DFT results

trigonal SrMg₂As₂(0001) with a SiC(110) [F-43m] overlayer
functional: r2SCAN+rVV10
work of separation (WoS): 1.27 J/m^2
minimum distance across the interface d_min: 2.08 Å
interface dipole (ID): 2.15 eV

P-42m AgIn5Se8(001) on P4mm BaTiO3(100)
functional: r2SCAN+rVV10 with HSE06 band edges
valence band step from the substrate to the film: 0.866 eV
conduction band step from the substrate to the film: -1.24 eV

Sb in contact with CdTe(001)
functional: r²SCAN
interfacial energy: 0.592 J/m^2

Li₂AlF₅ in Cmcm, (100) facet
functional: r²SCAN
γ_surf: 0.54 J/m^2

P2/c ScNbO4(110) on F-43m InP(110)
functional: r2SCAN+rVV10 with HSE06 band edges
valence band step from the substrate to the film: -3.02 eV
conduction band step from the substrate to the film: 0.737 eV

cubic SrHg(100) on top of kesterite-type Cu₂ZnSnS₄(100)
functional: r2SCAN+rVV10 with HSE06 band edges
remark: this method failed a lab check: a barrier's change between two metals on one substrate
n-type Schottky barrier height: -0.00423 eV
p-type Schottky barrier height: 1.33 eV

B1 CdO(100) with an orthorhombic ScAlN₂(110) [wurtzite (10-10)] overlayer, coincidence cell 2
functional: r2SCAN+rVV10
work of separation (WoS): 1.78 J/m^2
minimum distance across the interface d_min: 1.83 Å
interface dipole (ID): 0.446 eV

proustite Ag₃AsS₃(11-20) with a cubic TiRu(100) overlayer
functional: r2SCAN+rVV10
minimum distance across the interface d_min: 2.33 Å
interface dipole (ID): -1.02 eV

Fm-3m NaBr(100) on I-42d CuInSe2(110), fit 3
functional: r2SCAN+rVV10
work of separation (WoS): 0.198 J/m^2
minimum distance across the interface d_min: 2.84 Å
interface dipole (ID): -0.781 eV

P4/nmm Ba2OTe(001) on P-1 CaGe2O5(10-1)
functional: r2SCAN+rVV10
work of separation (WoS): 0.707 J/m^2
minimum distance across the interface d_min: 2.58 Å
interface dipole (ID): 0.141 eV

CaI2 on WSe2
functional: r2SCAN+rVV10 with HSE06 band edges
remark: this method failed a lab check: barrier for holes
valence band step from the top layer to the bottom layer: 1.87 eV

tetragonal Zr₃GeO₈(001) with a B2 NdZn(110) overlayer, coincidence cell 2
functional: r2SCAN+rVV10
remark: this method failed a lab check: work of separation
work of separation (WoS): 2.27 J/m^2

orthorhombic perovskite YScO₃(100) on orthorhombic perovskite NaMgF₃(001)
functional: r2SCAN+rVV10 with HSE06 band edges
valence band step from the substrate to the film: 3.63 eV
conduction band step from the substrate to the film: 0.327 eV

orthorhombic perovskite BaTiO₃(010) on orthorhombic InS(010)
functional: r2SCAN+rVV10 with HSE06 band edges
valence band step from the substrate to the film: -2.38 eV
conduction band step from the substrate to the film: -0.756 eV

tetragonal PbTiO₃(100) with an orthorhombic Pd₃Te₂(010) overlayer
functional: r2SCAN+rVV10
minimum distance across the interface d_min: 2.33 Å
interface dipole (ID): 0.00142 eV

Cu3Au-type HfIr₃(110) on top of cubic RbAu(110)
functional: r2SCAN+rVV10 with HSE06 band edges
remark: this method failed a lab check: a barrier's change between two metals on one substrate
n-type Schottky barrier height: -0.237 eV
p-type Schottky barrier height: 0.417 eV